Calculated properties

CsNaFeBr4 (P-1) by r2SCAN+U+rVV10 -> E_f -1.44 eV atom⁻¹
orthorhombic Ba4Ga3Si (Pmm2, No. 25) by r2SCAN meta-GGA -> E_f -0.47 eV atom⁻¹
YCrPt6 (P4/mmm) by r2SCAN meta-GGA -> E_f -0.66 eV atom⁻¹
orthorhombic LaMg5Ge2 (Immm, No. 71) by r2SCAN meta-GGA -> E_f -0.36 eV atom⁻¹
monoclinic CaEu2ReO6 (P21/c, No. 14) by r2SCAN meta-GGA -> E_f -2.81 eV atom⁻¹
monoclinic Sc2W4Zn3C3 (C2/c, No. 15) by r2SCAN meta-GGA -> E_f -0.29 eV atom⁻¹
tetragonal TiMnCo2 (P4/mmm, No. 123) by r2SCAN meta-GGA -> E_f -0.38 eV atom⁻¹
monoclinic C4H6CoO6 (P21/c, No. 14) by r2SCAN+U+rVV10 -> E_f -0.86 eV atom⁻¹
monoclinic Li3LuBr6 (C2/c, No. 15) by r2SCAN+rVV10 -> E_f -1.86 eV atom⁻¹
tetragonal CuAuGa2S4 (I-4, No. 82) by r2SCAN meta-GGA -> E_f -0.57 eV atom⁻¹
cubic MoIr7 (Fm-3m, No. 225) by r2SCAN meta-GGA -> E_f -0.14 eV atom⁻¹
rhombohedral Zr7PS12 (R-3, No. 148) by r2SCAN meta-GGA -> E_f -1.70 eV atom⁻¹